[RPBE] Ti substituted for Mo at the coincidence interface of tetragonal MoSi2(110) and the Si-terminated 3C-SiC(111) surface, interfacial solute density of one atom per 0.71 nm², 4:9 surface cells in coincidence at 0.1°, SiC side strained by -2% and -2.3% (remark: not checked against measurements; an idealized interface, with no sites tried inside the SiC): energy change on moving the solute from a substitutional site in bulk MoSi2 to the most stable segregation site = -0.82 eV
[r2SCAN] Al on the Mo site at the (103)[010] symmetric tilt grain boundary in C11b MoSi2, one solute per 0.99 nm² of GB, occupying the most loosely packed Mo site (remark: not checked against measurements): bulk-to-segregation-site energy difference for the solute, substitutional in bulk MoSi2 as reference (negative = exothermic segregation) = -0.52 eV